DFT results

Formula; Space group; Theory; Result
Ag2BiNi2V2O8(AsO4); I41/acd; r2SCAN+U; "largest atomic moment 1.71 μB; magnetisation 0.00 T; lead of parallel spins over the best other order -1 meV per magnetic atom"
MnSi₆C₅N₂; Cmc2₁, no. 36; HSE06; calculated least direct gap 3.74 eV
Ta₂O₃N; Pn3̄m, no. 224; r²SCAN; formation energy -2.18 eV/atom
TlIn₂Pb; P4/mmm, no. 123; r2SCAN+rVV10; highest plasma frequency of any direction 8.58 eV